Computed values

| compound | space group | theory | formation energy per atom [eV per atom] |
|---|---|---|---|
| VIn2LiCl6 | R-3m | r²SCAN+U | -1.39 |
| Li2Cr2H3P4O16 | P1 | r²SCAN+U | -2.22 |
| KCu7CdO2(SeO3)2Cl9 | P63/mmc | r²SCAN+U | -0.99 |
| PtMgLiSb | F-43m | r2SCAN meta-GGA | -0.66 |
| InAg4Sc5 | P4/mmm | r2SCAN meta-GGA | -0.32 |
| Al2GaSb3 | Cc | r²SCAN+rVV10 | -0.22 |
| Al2AgSc | P4/mmm | r2SCAN meta-GGA | -0.35 |
| Mo2MnBaO8 | R-3 | r²SCAN+U | -2.29 |
| InRh4Hf3 | R-3m | r2SCAN meta-GGA | -0.88 |
| Ni2ThH2 | P6/mmm | r2SCAN meta-GGA | -0.39 |
| LaPbKBr6 | P-31c | r²SCAN+rVV10 | -1.76 |
| Ag3GdTe3 | R-3 | r²SCAN+rVV10 | -0.64 |